First-principles data

| compound | symmetry | case | theory | remark | result | experiment |
|---|---|---|---|---|---|---|
| AlGa₄CuTe₈ | P4̄2m | -1.5% strain applied along the [001] axis | r²SCAN | - | volume 30.3 A^3/atom | - |
| SnIn₃Mg₄ | P4/mmm | in the unit cell of Mg₄In₃Ga | LDA (VWN) | doubtful | DOS near E_F (about ±0.2 eV) 0.403 states/eV per atom | - |
| CuAuNiSn2 | P3m1 | - | LDA | - | DOS near E_F (about ±0.2 eV) 0.338 states/eV per atom | - |
| RhCo3Ag2 | Amm2 | - | r2SCAN+rVV10 | - | magnetic moment 1.13 μB/atom | - |
| SnAlAuSe₄ | I4̄ | - | MACE-MPA-0 (machine-learned potential) | - | c44 16.71 GPa; isotropic Poisson ratio (VRH) 0.318; longitudinal sound velocity v_l (polycrystalline) 2.874 km/s; polycrystalline transverse sound velocity 1.485 km/s; Debye temperature Θ_D from the average sound velocity 164.2 K | - |
| CoO | F-43m | spins up-up-down-down | WC | - | DOS near E_F (about ±0.4 eV) 0.833 states/eV per atom; maximum site-projected spin moment 1.891 Bohr magnetons; energy relative to the state initialized with parallel spins -51.53 meV per Co atom | CoO (Fm-3m): ordered moment 3.8 μB (for Co, bulk) |
| Ir₃Fe₁₃ | P4/mmm | - | SevenNet-l3i5 (machine-learned potential) | - | volume 11.8 A^3/atom | - |
| VLiC₂O₆ | R3̄ | - | rMS-RPBEl | - | maximum site-projected spin moment 1.897 Bohr magnetons | - |